{"compound": "BaNi2Ga5", "space_group": "Immm", "method": "optPBE-vdW", "V/N [Å³ per atom]": 18.9}